Calculated properties

LiTl2GeCl5 (Cmc21) by r2SCAN+rVV10 -> average Bader volume of Li 3.7 Å3, average Bader volume of Tl 29.8 Å3, average Bader volume of Ge 16.9 Å3, average Bader volume of Cl 31.1 Å3